| compound | system | functional | remark | work function with the adsorbate [eV] |
|---|---|---|---|---|
| bare, unpassivated (001) surface of the C54 polymorph of TiSi2 | intact adsorbed MoCl5, surface concentration Γ = 0.64 nm⁻² | r²SCAN on r²SCAN+rVV10 geometries | the thin slab distorts; the surface is metastable, as it has a lower form; at best metastable, as a reacted form is lower | 5.13 |
| clean Ir(111) | intact adsorbed Ti(OiPr)4, surface concentration Γ = 0.63 nm⁻² | r²SCAN on r²SCAN+rVV10 geometries | - | 3.68 |
| clean (100) facet of the cubic polymorph of TaN (distorted structure) | intact adsorbed W(CO)6, surface concentration Γ = 0.65 nm⁻² | r²SCAN on r²SCAN+rVV10 geometries | the thin slab distorts; the surface is metastable, as it has a lower form; a lower magnetic state wasn't used | 4.24 |
| TiN(111) with a complete NH monolayer at the would-be N positions | adsorbed product of the step N-H* + InMe3 → N-InMe2* + CH4, surface concentration Γ = 1.08 nm⁻² | r²SCAN on r²SCAN+rVV10 geometries | an idealized termination; the product may have lower forms | 3.08 |
| clean Ta(110) | adsorbed product of the step SiH3* → SiH2* + H* (earlier: SiH4 dissociates at its bond to H), surface concentration Γ = 0.81 nm⁻² | r²SCAN on r²SCAN+rVV10 geometries | the product may have lower forms | 4.81 |
| bare W(110) | reacted SiI4 (split into Si (on W) and 4 × I (on W)), coverage 0.88 per nm² | r²SCAN on r²SCAN+rVV10 geometries | other products may be lower | 4.11 |
| clean Co(0001) | adsorbed product of the step Ti(NMe2)4 → Ti(NMe2)3* + NMe2*, surface concentration Γ = 1.19 nm⁻² | r²SCAN on r²SCAN+rVV10 geometries | the product may have lower forms | 3.19 |
| (2×2)-O/Ru(0001) (0.25 ML, hcp hollow) | intact adsorbed SiH2(NHtBu)2, surface concentration Γ = 0.57 nm⁻² | r²SCAN on r²SCAN+rVV10 geometries | at best metastable, as a reacted form is lower | 4.47 |
| clean Mo(110) | intact adsorbed NH, surface concentration Γ = 0.89 nm⁻² | r²SCAN on r²SCAN+rVV10 geometries | - | 4.39 |